| Crystal | Space group | Theory | Result | observed |
|---|---|---|---|---|
| ScHBr₂ | #194 | G0W0 with the Bethe-Salpeter equation (from r2SCAN) | energy of the lowest direct exciton by G0W0 and the Bethe-Salpeter equation 4.04 eV; theoretical binding energy of the exciton that the optical gap counts 0.48 eV | - |
| NiMnO3 | R3c | r2SCAN+rVV10 | largest atomic moment 2.43 μB; magnetisation 0.25 T; lead of parallel spins over the best other order -72 meV per magnetic atom | NiMnO3 (R-3): ordered moment 2.2 μB (for Mn, neutron diffraction); NiMnO3 (ilmenite, R-3): saturation magnetisation 0.126 T (298 K) |
| KFe₄Bi₁₂ | #204 | r²SCAN | volume 28.1 Å³ per atom | - |
| Cs2PaTaO6 | Fm-3m | r²SCAN | density 8.27 g/cm³; energy above competing phases 89 meV/atom; cohesive energy 6.26 eV/atom | - |